First-principles data

- SrLaC4 (I41/amd, no. 141): DFT-r2SCAN contrast of the reflectance between polarisations at 633 nm 62 points, mean ε2 of the transitions between bands from 800 to 2500 nm 11.6, mean absorption of a small sphere in water from 700 to 1350 nm 35.0 μm² per μm³, mean absorption of a small sphere in water from 400 to 700 nm 15.8 μm² per μm³
- CuS2 (Pnnm, no. 58): DFT-r2SCAN contrast of the reflectance between polarisations at 633 nm 36 points
- Ba2SnSbO6 (Fm-3m): r²SCAN+rVV10 contrast of the reflectance between polarisations at 633 nm 0 points, mean ε2 of the transitions between bands from 800 to 2500 nm 1.4, mean absorption of a small sphere in water from 700 to 1350 nm 40.3 μm² per μm³, mean absorption of a small sphere in water from 400 to 700 nm 4.7 μm² per μm³
- Rb2Ba2O (P63/mmc, no. 194), wavelength: 633, thickness: 10: DFT-r2SCAN contrast of the reflectance between polarisations at 633 nm 14 points, mean absorption of a small sphere in water from 400 to 700 nm 54.0 μm² per μm³, mean absorption of a small sphere in water from 700 to 1350 nm 22.3 μm² per μm³, mean ε2 of the transitions between bands from 800 to 2500 nm 14.1
- Li19Cu2Zn3Si8 (P-4), wavelength: 633, thickness: 10: DFT-PBEsol contrast of the reflectance between polarisations at 633 nm 0 points, mean absorption of a small sphere in water from 400 to 700 nm 6.9 μm² per μm³, mean absorption of a small sphere in water from 700 to 1350 nm 20.9 μm² per μm³, mean ε2 of the transitions between bands from 800 to 2500 nm 9.5
- ordered Rb0.5Na0.5Au2 (F-43m, no. 216): DFT-r2SCAN contrast of the reflectance between polarisations at 633 nm 0 points
- SrNbO3 (Imma, no. 74): DFT-r2SCAN contrast of the reflectance between polarisations at 633 nm 0 points
- CuZnSe2 (R3m, no. 160): DFT-r2SCAN contrast of the reflectance between polarisations at 633 nm 33 points, mean ε2 of the transitions between bands from 800 to 2500 nm 11.6, mean absorption of a small sphere in water from 700 to 1350 nm 26.8 μm² per μm³, mean absorption of a small sphere in water from 400 to 700 nm 12.0 μm² per μm³
- Li15Mg9Pd11AgSn12 (P3m1, no. 156): r²SCAN+rVV10 contrast of the reflectance between polarisations at 633 nm 4 points, redness a* less yellowness b* 71
- Ba3AgBi4O12 (I4/mmm): DFT-r2SCAN contrast of the reflectance between polarisations at 633 nm 4 points, mean ε2 of the transitions between bands from 800 to 2500 nm 2.0, mean absorption of a small sphere in water from 700 to 1350 nm 28.4 μm² per μm³, mean absorption of a small sphere in water from 400 to 700 nm 9.2 μm² per μm³
- HfTi5N6 (C2/m): DFT-r2SCAN contrast of the reflectance between polarisations at 633 nm 3 points, redness a* less yellowness b* -57
- GaHfNI (Cmcm, no. 63): r²SCAN+rVV10 contrast of the reflectance between polarisations at 633 nm 34 points
- LiZn5N4 (P-42m), wavelength: 633, thickness: 10: DFT-r2SCAN contrast of the reflectance between polarisations at 633 nm 2 points
- Rb4K2O (I4/mmm, no. 139): DFT-r2SCAN contrast of the reflectance between polarisations at 633 nm 12 points, mean ε2 of the transitions between bands from 800 to 2500 nm 4.1, mean absorption of a small sphere in water from 700 to 1350 nm 65.0 μm² per μm³, mean absorption of a small sphere in water from 400 to 700 nm 20.0 μm² per μm³
- Y4BiO4Te (P4/mmm, no. 123): DFT-r2SCAN contrast of the reflectance between polarisations at 633 nm 16 points, mean ε2 of the transitions between bands from 800 to 2500 nm 0.8, mean absorption of a small sphere in water from 700 to 1350 nm 21.0 μm² per μm³, mean absorption of a small sphere in water from 400 to 700 nm 1.7 μm² per μm³
- Mo2C8O2NCl4 (Amm2, no. 38), wavelength: 633, thickness: 10: DFT-r2SCAN contrast of the reflectance between polarisations at 633 nm 77 points
- K12WO6 (P-3): DFT-r2SCAN contrast of the reflectance between polarisations at 633 nm 8 points, mean ε2 of the transitions between bands from 800 to 2500 nm 6.2, mean absorption of a small sphere in water from 700 to 1350 nm 55.4 μm² per μm³, mean absorption of a small sphere in water from 400 to 700 nm 10.5 μm² per μm³
- NaSr3Ta4O12 (Im-3, no. 204): DFT-r2SCAN contrast of the reflectance between polarisations at 633 nm 0 points, mean ε2 of the transitions between bands from 800 to 2500 nm 0.4, mean absorption of a small sphere in water from 700 to 1350 nm 56.3 μm² per μm³, mean absorption of a small sphere in water from 400 to 700 nm 9.3 μm² per μm³
- RbNb3Se3 (P21/m, no. 11), wavelength: 633, thickness: 10: DFT-r2SCAN contrast of the reflectance between polarisations at 633 nm 8 points, mean absorption of a small sphere in water from 400 to 700 nm 10.2 μm² per μm³, mean absorption of a small sphere in water from 700 to 1350 nm 7.0 μm² per μm³, mean ε2 of the transitions between bands from 800 to 2500 nm 7.9
- Mg2AlTi9N12 (P-3m1, no. 164): DFT-r2SCAN contrast of the reflectance between polarisations at 633 nm 0 points, redness a* less yellowness b* 33